Simulation summary

Within r²SCAN+SOC, P substituting for As (4-fold site) in LaIrRhAs2 in Cmme (1 in 12) (remark: doubtful: it includes the strain energy of another functional's geometry) is found to have a substitution energy of -0.67 eV. The (010) surface of Y2ScAu in Imm2 (5.1 Å film) was studied in PET-OMAD-S (machine-learned potential), where its surface energy equals 0.83 J/m². A neutral In monovacancy (VIn) (12-fold site) in In<sub>3</sub>Zn<sub>8</sub>Ca<sub>3</sub> in C2/m (28 atoms/cell) was studied in r2SCAN, where its density of states within about 0.4 eV of the Fermi level equals 0.423 states/eV per atom. Sn6Se3S2 in C2/m was studied in PBEsol, where its volume equals 25.2 Å³ per atom. A neutral Ti monovacancy (v<sub>Ti</sub>) (site 2 of 4) in VTi<sub>9</sub>Si<sub>6</sub> in P312 (32 atoms/cell) was studied in r²SCAN+rVV10, where its density of states within about 0.4 eV of the Fermi level equals 0.629 states/eV per atom. Within rev-vdW-DF2, NbTaCoSe<sub>6</sub> in Cm (remark: doubtful: the cell and its end members may not have kept one structure) is found to have an energy of mixing from CoTa2Se6 and CoNb2Se6 in the C2/m structure of -0.084 meV/atom. Within PBEsol, GaSc<sub>5</sub>N<sub>6</sub> in C2/m is found to have a hole mass (harmonic mean over directions) of 0.396 m_e, a shear modulus (Hill average) of 144.1 GPa, a Young's modulus (Hill average) of 353.7 GPa, a Poisson's ratio (Hill average) of 0.227 and a longitudinal speed of sound in a polycrystal of 9.215 km/s. Ni<sub>2</sub>Ti<sub>2</sub>ZrHf<sub>3</sub> in I4mm was studied in optB88-vdW (remark: doubtful: it includes the strain energy of another functional's geometry), where its energy of mixing from Hf2TiNi and Zr2TiNi in the P4/mmm structure equals -0.525 meV/atom. Within HSE06+D3, an ultrathin sheet of Bi<sub>2</sub>S<sub>2</sub>Te in R3m (1L) is found to have a calculated smallest direct gap of 1.790 eV. Lu<sub>2</sub>MgGe<sub>2</sub> in P4/mbm was studied in PET-OMAD-S (machine-learned potential), where its volume equals 20.5 Å³ per atom. Within r2SCAN, a neutral Cs monovacancy (VCs) in CrCsSe<sub>2</sub> in R-3m (52 atoms per supercell, pure elements as reference) is found to have a defect formation energy of 1.86 eV. Within HSE12s, a (010) slab of CdBeSe<sub>2</sub> in Pmc2<sub>1</sub> (13.9 Å thick layer) is found to have a calculated smallest direct gap of 2.719 eV. Within PET-OMAD-S (machine-learned potential), a (10-10) slab of NaICl<sub>2</sub> in P6<sub>3</sub>/mmc (3.8 Å thick layer) is found to have a surface energy of 0.07 J/m². ZrBaN<sub>2</sub> in I-42d was studied in SevenNet-l3i5 (machine-learned potential) (remark: doubtful: it relaxed to a cell whose proportions differ from the given one's by over 8%), where its bulk modulus equals 81 GPa. EuLiPSe<sub>4</sub> in Ama2 was studied in HSE06, where its density of states within about 0.4 eV of the Fermi level equals 0.037 states/eV per atom, its spin polarisation near the Fermi level equals 98.59 % and its largest spin moment on one atom equals 6.936 μB. A (110) slab of TiHfSe<sub>4</sub> in Imma (5.2 Å thick layer) was studied in r2SCAN, where its surface energy equals 0.42 J/m². A neutral Si antisite on the Rh site (SiRh) (next to 6 Rh, 2 Si and 4 Ti) in Rh<sub>5</sub>Ti<sub>2</sub>Si in Pbam (32 atoms/cell) was studied in OFR2, where its density of states within about 0.4 eV of the Fermi level equals 0.391 states/eV per atom. S incorporated on the O sublattice (SO) in Ba<sub>2</sub>FeNbO<sub>6</sub> (BFN) in Fm-3m (sublattice concentration 1/24) was studied in PBEsol (remark: not the ground state), where its substitution energy equals 3.53 eV. LiFrPo in P4/nmm was studied in HSE06, where its calculated smallest direct gap equals 1.906 eV. Within PBEsol, the (110) surface of RhPtPd2Ga2 in Pmc21 (3.6 Å film) is found to have a surface energy of 1.91 J/m². A neutral Mg monovacancy (VMg) (13-fold site) in PtRh<sub>2</sub>Mg<sub>5</sub> in Pbam (32 atoms per supercell, pure elements as reference) was studied in r2SCAN, where its defect formation energy equals 2.38 eV. The (010) surface of Ta3O7F in Cmmm (16.0 Å film) was studied in PBEsol, where its surface energy equals 1.26 J/m². Pt incorporated on the Rh sublattice (PtRh) (9-fold site) in Al<sub>5</sub>Rh<sub>2</sub> in P6<sub>3</sub>/mmc (sublattice concentration 1/8) was studied in r2SCAN, where its density of states within about 0.4 eV of the Fermi level equals 0.211 states/eV per atom. A (100) slab of IrZrSi in Pnma (9.8 Å thick layer) was studied in r²SCAN+SOC, where its density of states within about 0.2 eV of the Fermi level equals 0.483 states/eV per atom. Within r²SCAN+SOC, C substituting for N (next to 1 Hf, 4 Nb and 1 Ti) in HfTi2NbN4 in P4mm (1 in 16) (remark: doubtful: it includes the strain energy of another functional's geometry) is found to have a substitution energy of 0.89 eV. W3Mo2S6Se4 in Cm was studied in HSE06+D3(BJ), where its calculated band gap equals 1.50 eV. Within LDA, the (100) surface of Ru2CuAl3 in P4/nmm (8.5 Å film) is found to have a work function of 4.92 eV. Within r2SCAN, Sc<sub>2</sub>PSb in C2/m is found to have a density of states within about 0.4 eV of the Fermi level of 0.214 states/eV per atom and a highest zone-centre vibration of the computed cell of 296.0 cm⁻¹. Within MACE-MPA-0 (machine-learned potential), a neutral Y interstitial in YCuP in P63/mmc (24-atom cell, from the pure elements) is found to have a defect formation energy of 5.59 eV. A (001) slab of HfB<sub>12</sub> (hafnium dodecaboride) in Fm-3m (3.7 Å thick layer) was studied in r2SCAN, where its work function equals 6.08 eV. SrSb2 in P21/m was studied in optB88-vdW, where its density of states within about 0.2 eV of the Fermi level equals 0.092 states/eV per atom. A neutral S monovacancy (VS) (next to 2 Sr and 3 Y) in CuYSrS<sub>3</sub> in P2<sub>1</sub>/m (36 atoms/cell) was studied in HSE06, where its calculated widest gap near the Fermi level equals 1.110 eV, its net spin moment of the cell equals 0.000 μB and its largest spin moment on one atom equals 0.001 μB.